{"formula": "hydroxylated α-Al2O3(0001) surface with 15.3 nm⁻² of bridging OH", "case": "reaction O-TaCl4* + H2O → O-TaCl3(OH)* + HCl (co-reactant's ligand exchange; following O-H* + TaCl5 → O-TaCl4* + HCl; the grafted Ta is bonded to one O and two OH of the surface), 1.37 nm² cell", "xc": "HSE06-D3(BJ)//r2SCAN+rVV10", "lowest unoccupied level of the slab (after the step, with any gaseous product gone, relative to vacuum) [eV]": -3.00}
{"formula": "otherwise H-covered AlN(0001)", "case": "reaction B(C2H5)3(g) + NH2* → NH(B(C2H5)2)* + C2H6(g) (exchange with a surface group; the two bonds swap partners) at a surface Al atom, H on three top atoms in four, a neighbouring Al bears H, 1.00 nm² cell", "xc": "HSE06-D3(BJ)//r2SCAN+rVV10", "remark": "its k-points omit Γ, so the gap may be too wide; the surface rearranged as it relaxed", "lowest unoccupied level of the slab (after the step, with any gaseous product gone, relative to vacuum) [eV]": -2.90}
{"formula": "low-cristobalite SiO2(101) carrying 4.9 single (Q³) SiOH groups per 100 Å²", "case": "reaction O-SiH2(NEt2)* + NH3 → O-SiH(NH2)(NEt2)* + H2 (co-reactant's ligand exchange; following O-H* + SiH2(NEt2)2 → O-SiH2(NEt2)* + HNEt2; the grafted Si is bonded to one O of the surface), 1.63 nm² cell", "xc": "HSE06-D3(BJ)//r2SCAN+rVV10", "lowest unoccupied level of the slab (after the step, with any gaseous product gone, relative to vacuum) [eV]": -0.89}
{"formula": "β-Si3N4(0001) with NH2 at 6.0 × 10¹⁴ cm⁻² and NH at 6.0 × 10¹⁴ cm⁻²", "case": "reaction Ga-N-H* + Ti(NMe2)4 → Ga-N-Ti(NMe2)3* + HNMe2 (next cycle's ligand exchange; following N-H* + GaMe3 → N-GaMe2* + CH4 and then N-GaMe2* + NH3 → N-GaMe(NH2)* + CH4 and then N-GaMe(NH2)* + NH3 → N-Ga(NH2)2* + CH4; the grafted Ga is bonded to one N and one NH2 of the surface), 1.50 nm² cell", "xc": "HSE06-D3(BJ)//r2SCAN+rVV10", "lowest unoccupied level of the slab (after the step, with any gaseous product gone, relative to vacuum) [eV]": -1.26}
{"formula": "Si0.5Ge0.5(100)-(2×1), with one H on each dimer atom", "case": "etch step (*Ge)(*Si)(*SiH)GeF + HF(g) + H2O(g) → (*Ge)(*SiH)GeF2 + *SiH + H2O(g) (HF breaking the Ge-Si back bond, with H2O as the proton's relay), at the Ge that starts bonded to F at 1.77, Si at 2.40, Si at 2.47 and Ge at 2.44 Å, whose 2.40 Å bond breaks, 1.22 nm² cell", "xc": "HSE06-D3(BJ)//r2SCAN+rVV10", "remark": "its k-points omit Γ, so the gap may be too wide; one random arrangement of the alloy", "lowest unoccupied level of the slab (after the step, with any gaseous product gone, relative to vacuum) [eV]": -3.72}
{"formula": "germanium (100) surface in the 2×1 reconstruction with one hydrogen atom at each end of every dimer", "case": "etch step (*Ge)2(*GeH)Ge• + CH2F2(g) → (*Ge)2(*GeH)GeF + CH2F(g) (the dangling bond taking F from CH2F2), 1.28 nm² cell", "xc": "HSE06-D3(BJ)//r2SCAN+rVV10", "remark": "its k-points omit Γ, so the gap may be too wide", "lowest unoccupied level of the slab (after the step, with any gaseous product gone, relative to vacuum) [eV]": -3.66}